α-cristobalite SiO<sub>2</sub>(101) surface with 4.9 NH<sub>2</sub> groups per nm², reaction BuSH → SBu* + H* (by S-H scission, opening one of the surface's Si-O bonds; BuSH = butanethiol), 1.63 nm² surface unit cell, gas-phase pressure of 10 Pa / transition-state theory on ωB97M-V//r²SCAN+rVV10 (remark: r2SCAN+rVV10 missed its lab check on sticking probabilities; the slab has a lower form; the surface is metastable, as it has a lower form; with estimated vibrations) / log10 of the rate constant from the adsorbed state in s⁻¹ at 250 °C: -8.9